DFT results

At the HSE06 level, Ca2Mg3Ga [R-3m] shows an electronic density of states near the Fermi level (within about 0.4 eV) of 0.499 states/eV per atom.
According to PBEsol, orthorhombic Au6LiAg [Cmmm, orthorhombic] (remark: doubtful: it relaxed to a cell whose proportions differ from the given one's by over 8%) has an electronic density of states near the Fermi level (within about 0.4 eV) of 0.267 states/eV per atom, a max. Γ phonon freq. (computed cell) of 290.8 1/cm and an excess enthalpy over a mechanical mixture of I4/mmm Au3Ag and I4/mmm Au3Li of 3.144 meV/atom.